DFT results

## PdCu6Ge (space group P-6m2)
SCAN results
remark: doubtful: it includes the strain energy of another functional's geometry
enthalpy of formation: -0.08 eV atom⁻¹